First-principles data

HSE06 on r2SCAN geometries gives a Ga atom (bonded to 5 O; to 4 O without the defect; 3.48 Å from the defect) at an O vacancy (charge 0; the missing O was bonded to 4 Zn; nearest metals Zn at 1.6 Å, Zn at 1.6 Å, Zn at 1.7 Å, Zn at 2.1 Å and Ga at 3.5 Å) in amorphous 5:1:6 indium-gallium-zinc oxide (remark: such values missed their lab check; a learned potential made the glass; the sign means little, as η is near 1) a quadrupole coupling C_Q of ⁷¹Ga of -13.9 MHz.
LAK on r2SCAN geometries gives a Ga atom (bonded to 4 O; to 5 O without the defect; 3.72 Å from the defect) at an O vacancy with one H 3.4 Å away (charge +1; as H on metal; the missing O was bonded to 1 In and 3 Ga; the metals nearest to the vacant site are Ga at 1.8 Å, Ga at 2.0 Å, Ga at 2.2 Å, In at 2.7 Å and Ga at 3.3 Å) in amorphous In-Ga-O with In:Ga = 1:2 (remark: such values missed their lab check; a learned potential made the glass) a quadrupole coupling C_Q of ⁷¹Ga of 12.4 MHz.
HSE06 on r2SCAN geometries predicts that a Ga atom (bonded to 5 O; 3.84 Å from the defect) at interstitial H (charge +1; as a hydroxyl; nearest metals Zn at 2.3 Å, Ga at 2.3 Å, Zn at 2.8 Å, Ga at 2.9 Å and Ga at 3.0 Å) in amorphous 1:3:2 indium-gallium-zinc oxide (remark: such values missed their lab check; a learned potential made the glass; includes a lasting rearrangement of the glass) has a quadrupole coupling C_Q of ⁷¹Ga of 14.4 MHz.
DFT (r2SCAN) gives a Ga atom (bonded to 4 O and 1 H; to 4 O without the defect; 2.05 Å from the defect) at interstitial H (charge -1; as H on metal; nearest metals Ga at 1.6 Å, Ga at 2.1 Å, Ga at 2.5 Å, Ga at 3.0 Å and Ga at 3.7 Å) in amorphous Ga-Zn oxide (Ga:Zn = 5:1) (remark: such values missed their lab check; a learned potential made the glass; usually not the lowest form at this charge; includes a lasting rearrangement of the glass; the sign means little, as η is near 1) a quadrupole coupling C_Q of ⁷¹Ga of 13.5 MHz and a field-gradient asymmetry η of 0.99.
DFT (r2SCAN) gives a Ga atom (bonded to 4 O; 3.16 Å from the defect) (the higher in coupling of 2 such) at an O vacancy with two H 4.2 and 7.2 Å away (charge +2; as one H on metal and a hydroxyl; the missing O was bonded to 3 Ga; the metals nearest to the vacant site are Ga at 1.9 Å, Ga at 2.2 Å, Ga at 2.3 Å, Ga at 3.0 Å and Ga at 3.0 Å) in amorphous In-Ga-O with In:Ga = 1:5 (remark: such values missed their lab check; a learned potential made the glass) a quadrupole coupling C_Q of ⁷¹Ga of 17.7 MHz and a field-gradient asymmetry η of 0.54.
r2SCAN with semicore states predicts that a Ga atom (bonded to 4 O at 1.81 to 1.89 Å) in amorphous 1:4:1 indium-gallium-zinc oxide (defect-free, quenched sample 7) (remark: such values missed their lab check; a learned potential made the glass) has a quadrupole coupling C_Q of ⁷¹Ga of 12.8 MHz.
LAK on r2SCAN geometries gives a Ga atom (bonded to 4 O at 1.84 to 1.92 Å) in amorphous InGaZnO4 (cooled at 3 K/ps) (defect-free, quenched sample 6) (remark: such values missed their lab check; a learned potential made the glass) a quadrupole coupling C_Q of ⁷¹Ga of 11.6 MHz.
LAK on r2SCAN geometries gives a Ga atom (neighbours O at 1.82, 1.87, 1.93 and 2.33 Å; H at 1.55 Å; nearest metal Ga at 3.01 Å; 1.55 Å from the defect) at interstitial H (charge -1; as H on metal; nearest metals Ga at 1.5 Å, Ga at 1.7 Å, Ga at 2.9 Å, In at 3.0 Å and In at 3.3 Å) in amorphous In-Ga-O with In:Ga = 1:1 (remark: such values missed their lab check; a learned potential made the glass; usually not the lowest form at this charge; the sign means little, as η is near 1) a quadrupole coupling C_Q of ⁷¹Ga of -19.0 MHz and a field-gradient asymmetry η of 0.93.
LAK on r2SCAN geometries predicts that a Ga atom (neighbours O at 1.83, 1.83, 1.85 and 1.89 Å; nearest metal Ga at 2.85 Å; 3.35 Å from the defect) at interstitial H (charge +1; as a hydroxyl; nearest metals Zn at 2.4 Å, Ga at 2.5 Å, Ga at 2.8 Å, Ga at 2.8 Å and Ga at 2.9 Å) in amorphous Ga-Zn-O with Ga:Zn = 2:1 (remark: such values missed their lab check; a learned potential made the glass; includes a lasting rearrangement of the glass) has a quadrupole coupling C_Q of ⁷¹Ga of 16.4 MHz and a field-gradient asymmetry η of 0.82.
LAK on r2SCAN geometries predicts that a Ga atom (bonded to 5 O at 1.86 to 2.09 Å) in amorphous In-Ga-Zn oxide (In:Ga:Zn = 2:3:1) (defect-free, quenched sample 8) (remark: such values missed their lab check; a learned potential made the glass) has a quadrupole coupling C_Q of ⁷¹Ga of -19.9 MHz.
HSE06 on r2SCAN geometries predicts that a Ga atom (bonded to 4 O; 3.85 Å from the defect) at an O vacancy holding two H (charge 0; as two H on metals; the missing O was bonded to 1 Ga and 3 Zn; nearest metals Ga at 1.8 Å, Zn at 2.1 Å, Zn at 2.2 Å, Zn at 3.1 Å and Zn at 3.2 Å) in amorphous Ga-Zn-O with Ga:Zn = 1:2 (remark: such values missed their lab check; a learned potential made the glass; includes a lasting rearrangement of the glass) has a quadrupole coupling C_Q of ⁷¹Ga of 9.6 MHz.
HSE06 on r2SCAN geometries predicts that a Ga atom (bonded to 4 O; 3.01 Å from the defect) at interstitial H (charge +1; as a hydroxyl; nearest metals Ga at 2.4 Å, Ga at 2.4 Å, Ga at 2.8 Å, Ga at 3.0 Å and Ga at 3.3 Å) in Ga2O3 in the amorphous state (remark: such values missed their lab check; a learned potential made the glass) has a quadrupole coupling C_Q of ⁷¹Ga of 33.8 MHz.